First-principles data

Calculations on a Si atom (bonded to 2 O at 1.62 to 1.65 Å and 2 Si at 2.31 to 2.32 Å; bonded to the added O; 2.5 Å into the Si from the interface) at a regular Si-Si bond with added O (charge 0; 1.5 Å into the Si from the interface) in a stack of structural model 3 of SiO$_2$ on (001)-oriented Si with HSE06 ΔSCF (remark: atoms' shifts narrowly missed their lab check; one small model of the interface; the frozen core made Si's shifts 12% too large in test molecules) yield a ΔBE(Si 2p) vs. the interior mean of defect-free Si of 1.47 eV. Calculations on a Si atom (bonded to 3 C at 1.86 to 1.88 Å; 0.0 Å from the defect's centre; 0.4 Å into the 4H-SiC from the interface) at a Si dangling bond (backed by three C) (charge 0; spin moment 1 μB; 0.4 Å into the 4H-SiC from the interface) in a stack of 4H-SiC(1-100)/SiO$_2$ interface structure with HSE06 ΔSCF (remark: atoms' shifts narrowly missed their lab check; one small model of the interface; the mean of any spin-split line; the frozen core made Si's shifts 12% too large in test molecules) yield an E$_B$(Si 2p, with defect) − E$_B$(Si 2p, same atom without defect) of -0.01 eV.